formula & symmetry & system & functional & remark & highest optical phonon frequency at Γ [1/cm] \\
\hline
TaNb$_{2}$Mo$_{5}$ & I4/mmm & (001) biaxial strain, ε$_{∥}$ = -1.5%, ε$_{⊥}$ = 0 & PET-OMat-S (machine-learned potential) & without LO-TO splitting & 259 \\
Co2HfSi2 & I4/mmm & -1% biaxial strain in the (110) plane & PET-OMat-S (machine-learned potential) & without LO-TO splitting & 528 \\
Hf$_{2}$TaS$_{3}$Te$_{3}$ & P3m1 & - & rVV10 & without LO-TO splitting & 303 \\
KSe & P6$_{3}$/mmc & - & optPBE-vdW & without LO-TO splitting & 235 \\
TiAs2O6H2 & P-3 & on the lattice of TiAs2O6F2 & rVV10 & without LO-TO splitting & 2124 \\
Zr$_{4}$PdZn & P4/mmm & - & PBEsol & without LO-TO splitting & 220 \\
CrTiSi$_{3}$C$_{5}$ & P3m1 & ε$_{biax}$ = +1% in the (0001) plane & N12 & without LO-TO splitting & 816 \\
Na$_{2}$TiTeO$_{6}$ & R3 & ε$_{biax}$ = -1.6% in the (0001) plane & MACE-MPA-0 (machine-learned potential) & without LO-TO splitting & 678 \\
NbMo$_{2}$ & P4/mmm & - & PBEsol & without LO-TO splitting & 261 \\
RbIn$_{2}$TlSe$_{4}$ & P-6m2 & - & PBEsol & without LO-TO splitting & 201 \\
B2PSb & R3m & - & LDA & without LO-TO splitting & 791 \\
CaMg2S3 & Immm & - & r2SCAN & without LO-TO splitting & 334 \\